We ran r2SCAN on HSE06 geometries on an arsenic dopant on an oxygen site in zinc oxide (ZnO) (charge 0, spin 1/2, about Cs symmetry, nucleus: Zn with 3 O at 1.95 to 1.97 Å and 1 As at 2.33 Å, 2.33 Å from the atom with the most spin) and found that its CQ(⁶⁷Zn) is 11.8 MHz and its site spin magnetisation (Voronoi-cell integration) is 0.041 electrons.
We ran HSE on a cobalt dopant on a gallium site in IGZO (InGaZnO4) (space group P2/m) (Ga and Zn ordered in rows, charge 0, spin 2, about Cs symmetry, nucleus: Zn with 4 O at 1.98 to 2.01 Å, 3.34 Å from the atom with the most spin, mean of 2 alike) and found that its CQ(⁶⁷Zn) is -5.66 MHz, its ηQ is 0.44, its site spin magnetisation (Voronoi-cell integration) is 0.006 electrons, its l = 0 projected spin population in the atom's PAW sphere is 0.001 electrons, its p-orbital spin population in the atom's PAW sphere is 0.002 electrons and its Nd↑ − Nd↓ in the atom's PAW sphere is 0.004 electrons.